Computed values

| formula | space group | theory | remark | alloy formation enthalpy from the P4mm parent compounds Fe2SSe and Fe2STe [meV/atom] |
|---|---|---|---|---|
| Fe4S2TeSe | P4mm | PET-OMat-S (machine-learned potential) | doubtful: it includes the strain energy of another functional's geometry | -2.584 |
| Fe8S4TeSe3 | I4mm, tetragonal | PET-OMat-S (machine-learned potential) | doubtful: it includes the strain energy of another functional's geometry | -0.737 |